DFT results

According to PBEsol, the band of the Si-O stretch of OH bonded to Si (mixed with the motion of the slab's own bonds; bend of OH bonded to Si; the higher in wavenumber of 2 such; 6 modes per cell) at the reacting site after the step Hf-O-H* + HfCl4 → Hf-O-HfCl3* + HCl (earlier: HfCl4 binds at O-H and loses Cl as HCl, then H2O replaces the grafted group's Cl with OH, releasing HCl (three times)) on α-cristobalite SiO2(101) with 4.9 single silanols per nm² (1.6 nm² cell) (remark: such values missed their lab check in r2SCAN+rVV10; the product may have lower forms) has a harmonic wavenumber (intensity-weighted mean) of 960 cm-1.